Within SG4, the (100) surface plane of Al5 Ni2 Ta1 in I4/mmm, #139 (t_film = 5.9 Å) is found to have a mean density of states in a window of roughly ±0.2 eV centred on E_F of 0.446 states/eV per atom.